According to DFT-PBEsol, the (100) surface plane of Ti-Nb-Al compound Ti2NbAl5 (I4/mmm, No. 139) (5.9 Å film) has a surface energy of 1.9 J/m2.
According to DFT-PBEsol, the Ni-Cu-Al compound NiCuAl2 (R3m, No. 160) has a volume of 13 Å³/atom.
According to hybrid DFT (HSE06), a (110) film of NbRuRhAl (about 8 Å thick, with Cu for the outermost Al) has a work function of 4.5 eV.
According to PET-OMat-S (machine-learned potential), the (10-10) surface plane of chromium monogermanide (P6/mmm, No. 191) (10.0 Å film) has a surface energy of 1.7 J/m2.
According to PET-MAD-S 1.6 (machine-learned potential), the (001) surface of AuCuSeS3 (P21/m) (7.6 Å film) has a surface energy of 0.2 J/m2.
At the hybrid DFT (HSE06) level, Nb_Al in Ti3AlC (titanium aluminum carbide) (R-3m, No. 166) (1 in 7) shows a density of states within about 0.4 eV of the Fermi level of 0.419 states/eV per atom.
According to r2SCAN-L, beta1-potassium hexafluorouranate(IV) has a largest spin moment on one atom of 1.970 μB.
At the hybrid DFT (HSE06) level, Cd3HgSe2Te2 (Pm) shows a calculated widest gap near the Fermi level of 0.534 eV and a calculated gap between filled and empty levels of 0.534 eV.
At the r2SCAN+SOC level, Ge_Sn in Pd-Sn-Bi compound Pd6SnBi2 (Cm, No. 8) (1 in 4) shows a density of states within about 0.4 eV of the Fermi level of 0.369 states/eV per atom.
At the DFT (LDA) level, Ru_Ga in beta-gallium(II) sulfide (P6_3/mmc, No. 194) (1 in 16) (remark: doubtful) shows a net spin moment of the cell of 0.047 μB and a largest spin moment on one atom of 0.025 μB.
At the DFT (r2SCAN) level, the (010) surface of Ag7Cu3 (Amm2) (7.9 Å film) shows a mean distance to the nearest neighbour of 2.636 Å, a distance between the film's outermost nuclei of 6.312 Å and a shortest distance between two atoms of 2.415 Å.
According to DFT (r2SCAN), Ag2AlGaSSe3 (P1, No. 1) has a calculated band gap of 1.5 eV.
At the r2SCAN+SOC level, the (111) surface plane of Cu-Sn compound CuSn2 (Fm-3m, No. 225) (11.1 Å film) (remark: doubtful: it includes the strain energy of another functional's geometry) shows a surface energy of 0.5 J/m2.
According to vdW-DF3-opt1, the (11-20) surface of MgB (R-3m) (4.7 Å film) (remark: doubtful: it includes the strain energy of another functional's geometry) has a surface energy of 1.7 J/m2.
According to MACE-MPA-0 (machine-learned potential), Ag2GeHgSe3Te (Cm, No. 8) has a lowest optical phonon at the zone centre (negative if imaginary) of 18.13 cm⁻¹.
According to DFT (r2SCAN), a neutral Ti-on-In antisite in Ti4ZnInN2 (P-6m2) (32-atom cell) has a mean outward shift of the defect site's first shell of neighbours of -0.006 Å and a largest shift of a host atom of 0.032 Å.